We ran r2SCAN+D3(BJ) on ordered WS1.25Se0.75 in P3m1, trigonal (P = 1 GPa) and found that its lowest zone-center optical phonon frequency (negative if imaginary) is 18.92 1/cm.